Calculated properties

Within DFT (r2SCAN), the Zr_i defect in silicon (Si) (spin-polarized, total moment 2 μB at charge state +2 and 3 μB at charge state +1) (remark: the spin is unsure; such values missed their lab check) is found to have a full width at half maximum of the emission band at 0 K for electron capture at charge +2 of 0.10 eV.

gaseous SiMe(NH2)2⁻ (singlet, anion of: diamido(methyl)silicon) was studied in ωB97X-D3(BJ), where its ZPE equals 2.375 eV.

F loss from SiF2I* to give SiFI* and F* on Si-terminated C49-TiSi2(021) (a axis shortest, b axis longest) was studied in RPBE//rev-vdW-DF2 (remark: not checked against measurements; a pose with a barely broken bond is lower), where its ΔE of reaction with adsorbates at infinite separation equals 0.04 eV.

Within HSE06 on r2SCAN geometries, an O atom (bonded to 1 In, 2 Ga and 1 Zn at 1.87 to 2.32 Å) in amorphous InGaZnO4 quenched at 270 K/ps (non-defective cell, melt-quench realization 6) (remark: such values missed their lab check; a learned potential made the glass) is found to have a C_Q (e²qQ/h) of ¹⁷O of -3.70 MHz.

the aqueous cleavage of the Si-Si bond of Si(OH)-Si at a corner of a ten-atom cage cut from silicon and capped with H, as on a (111) face (a cluster model of silicon) by HF2⁻ (3 further explicit waters, etchant at 1 mol/L, associative path) was studied in PBE0-D3(BJ)/SMD//B3LYP-D4 (remark: this method missed its lab check; no saddle was found, so a constrained structure stands in for it), where its G(TS2) − G(separated reactants) for Si–Si cleavage with H transfer at 25 °C equals 73.5 kJ mol⁻¹.

Within rev-vdW-DF2//r2SCAN+rVV10, the reaction O-Hf(NEtMe)3* + glycol → O-Hf(NEtMe)2(OCH2CH2OH)* + HNEtMe (co-reactant's ligand exchange; following O-H* + Hf(NEtMe)4 → O-Hf(NEtMe)3* + HNEtMe; the grafted Hf is bonded to one O and one OH of the surface) on low-cristobalite SiO2(101) with 4.9 single silanol groups per square nanometre (periodic surface cell, 1.63 nm²) (remark: not checked against measurements) is found to have a pre-reaction adsorption energy, negative when bound of -0.95 eV, a reaction energy with both reactants and products at infinite separation of -0.91 eV, an E(separated products, best site found) − E(separated reactants) of -1.31 eV, an E_rxn with the gaseous product still adsorbed, relative to the separated reactants of -1.81 eV and an energy needed to release the adsorbed product into the gas phase of 0.91 eV.

Within DFT (r2SCAN), an O atom (bonded to 2 Ga and 1 Zn; 2.89 Å from the defect) at an O vacancy (charge 0; the missing O was bonded to 3 Ga; nearest metals Ga at 1.4 Å, Ga at 1.6 Å, Ga at 2.3 Å, Ga at 3.4 Å and Zn at 3.4 Å) in amorphous gallium zinc oxide with an atomic Ga:Zn ratio of 2:1 (remark: not checked against measurements; a learned potential made the glass; with the core hole its sign may differ) is found to have an initial-state O 1s core-level binding energy shift relative to the O average in the defect-free film of 0.91 eV and an initial-state ΔBE(O 1s) vs. the same atom without the defect of 0.21 eV.

gaseous Fe(NO)2 (name: dinitrosyliron) was studied in binary-encounter-Bethe (BEB) theory on Hartree-Fock orbitals with an ωB97M-V threshold (remark: not checked against measurements; its ionization threshold is unsure; Hartree-Fock's electronic state may differ from DFT's; spin-contaminated), where its σ_ion (total, electron impact, 10 eV) equals 0.0462 Å², its σ_ion (total, electron impact, 12 eV) equals 0.297 Å², its σ_ion (total, electron impact, 15 eV) equals 0.865 Å², its σ_ion (total, electron impact, 20 eV) equals 2.10 Å², its σ_ion (total, electron impact, 30 eV) equals 4.55 Å² and its σ_ion (total, electron impact, 50 eV) equals 7.06 Å².

Within r2SCAN+rVV10, the reaction Cl* + SiMe3* → SiMe3Cl (ligand's removal by a reducing agent's fragment; following SiMe3Cl → SiMe3* + Cl*; the grafted Si is bonded to one Pt of the surface) on clean Pt(111) (periodic surface cell, 1.07 nm²) (remark: not checked against measurements; its electronic state is in doubt) is found to have an activation energy of 1.50 eV and a reverse barrier from the adsorbed products of 0.81 eV.

A surface Mo atom (bonded to 10 Mo, and to 2 C and Co of the adsorbate; 0.2 Å above the adsorbate-free surface's top heavy atom) beside intact adsorbed CoCp2 on clean Mo(110) (areal coverage of 0.89 per square nanometer) was studied in r2SCAN on r2SCAN+rVV10 geometries (remark: partly dissociated, with a bond stretched by over 18%), where its Bader effective charge of molybdenum in the ground state equals 0.34 e and its Q_Bader of Mo (final state, incl. core-hole charge) equals -0.11 e.

substitutional Pt at a site 2.5 Å below the Cu(110) surface was studied in RPBE on rescaled rev-vdW-DF2 geometries (remark: the same calculation in rev-vdW-DF2 missed its lab check on pure metals; run without spin, though it may be magnetic), where its ΔE_sub (Pt from Pt(s), Cu to Cu(s)) equals -0.47 eV and its impurity segregation energy, E(this site) − E(same site type 3.7 Å deep) equals 0.16 eV.

Within hybrid DFT (HSE06), the F_i defect in monoclinic zirconia in P21/c, #14 (total spin moment of 1 μB in the 0 charge state and 0 μB in the -1 charge state, with a metastable structure in the -1 charge state) (remark: such barriers missed their lab check, and real ones can be far lower) is found to have a ΔEb for electron capture, q = 0 (classical, from potential energy curves along the configuration coordinate) of 0.36 eV and a Marcus barrier for electron capture in charge state 0 of 0.50 eV.

Within r2SCAN+rVV10//rev-vdW-DF2, SiHCl3* → SiCl3* + H* on the Si-terminated Mo3Si(110) surface (remark: the same calculation in rev-vdW-DF2 missed its lab check; the saddle is mainly another motion than the bond's breaking; the top lies below the separated reactants or products) is found to have an activation barrier relative to the adsorbed reactant of -0.01 eV and an ETS − E(gas-phase reactant) of -0.53 eV.

Within DFT (r2SCAN), an O atom (bonded to 4 Zn; 3.74 Å from the defect) at an O vacancy holding two H (charge +2; as one H on metal and a hydroxyl; the missing O was bonded to 1 Ga and 3 Zn; nearest metals Ga at 1.7 Å, Zn at 2.0 Å, Zn at 2.1 Å, Zn at 2.4 Å and Ga at 3.3 Å) in amorphous In-Ga-Zn oxide (In:Ga:Zn = 1:3:6) (remark: not checked against measurements; a learned potential made the glass; includes a lasting rearrangement of the glass; without the cell's charged background, about 0.2 eV higher per unit of positive charge; with the core hole its sign may differ) is found to have an initial-state O 1s core-level binding energy shift relative to the O average in the defect-free film of 0.57 eV and an initial-state ΔBE(O 1s) vs. the same atom without the defect of -0.11 eV.

The reaction Al-O + H2 → Al-H + H-O of one molecule with one Al-O bond in amorphous Al2O3 (at one 1.83 Å bond picked for a low transition state and for a low product, with the attacked Al bonded to 5 O, and the leaving O to 3 Al at angles of 118° and 148° to the bond) was studied in rev-vdW-DF2 on r2SCAN+rVV10 geometries (remark: barely checked against measurements; a learned potential made the glass; other bonds change too; probably about 0.2 eV too low, to judge by coupled cluster on molecules; the search is unsure in glasses with a metal; includes a lasting rearrangement of the glass), where its energy of the transition state with respect to the separated reactants (free molecule and glass) equals 0.59 eV.

Within DFT (r2SCAN), C at the coincidence interface of Cu(111) with Al-terminated wurtzite AlN(0001) (most stable interstitial site, one solute atom per 0.72 nm², matched at 13:9 surface cells, rotated by 13.9°, AlN strained by -2.2% and -2.2%) (remark: not checked against measurements; an idealized interface, with no sites tried inside the AlN) is found to have an energy of the segregated solute minus that of the solute on an interstitial site in bulk Cu of -0.74 eV.